Calculated properties

| Crystal | Case | Method | Remark | ΔEB(Zn 1s, initial state) with respect to the pristine-film Zn average [eV] | Initial-state zinc 1s core-electron binding energy minus that of the same atom without the defect [eV] |
|---|---|---|---|---|---|
| a-InGaZnO4 at a low density of 4.75 g/cm³ | Zn atom (bonded to 4 O; 3.86 Å from the defect) at an O vacancy holding one H (charge -1; as H on metal; the missing O was bonded to 2 In and 1 Zn; nearest metals Zn at 1.8 Å, In at 2.3 Å, In at 2.3 Å, Ga at 3.2 Å and Ga at 3.7 Å) | DFT-r2SCAN | not checked against measurements; a learned potential made the glass; metals trap two of the electrons, and in HSE06 such forms are almost never as stable as charge +1; without the cell's charged background, about 0.2 eV higher per unit of positive charge; with the core hole its sign may differ | -1.03 | -0.26 |